{"compound": "Y2Fe3Ru", "space_group": "R-3m", "system": "(11-23) surface", "method": "r2SCAN", "E_vac − E_F [eV]": 3.35}